DFT results

ordered Hf0.75Zr0.25N (space group P6_3/mmc), S_i by r2SCAN meta-GGA (remark: with one N atom pushed out of its site) → relaxation volume of one S interstitial 22.6 Å^3
Mo5B3 (space group I4/mcm), interstitial S by r2SCAN meta-GGA → relaxation volume of one S interstitial 16.0 Å^3, change in the cell's net magnetic moment due to a single sulfur interstitial 0.00 Bohr magnetons